Calculated properties

[HSE06 on r²SCAN geometries] reduced-density amorphous InGaZnO₄ (ρ = 5.53 g cm⁻³), O atom (bonded to 1 In, 2 Ga and 1 Zn; 3.01 Å from the defect) at interstitial H (charge -1; as H on metal; nearest metals Ga at 1.5 Å, Ga at 2.5 Å, Ga at 2.6 Å, Zn at 3.2 Å and Ga at 3.4 Å) (remark: such values missed their lab check; a learned potential made the glass; usually not the lowest form at this charge; includes a lasting rearrangement of the glass): ¹⁷O quadrupole coupling C_Q (eQV_zz/h) = 3.11 MHz